Computed values

Compound; Symmetry; Method; Remark; net magnetization [Bohr magnetons per atom]
BiAl₈Zn₈As₇S₈; No. 8; r2SCANh; -; 0.0
Ir₄NdCsSi₄; No. 99; r²SCAN; 4f moments left out; 0.0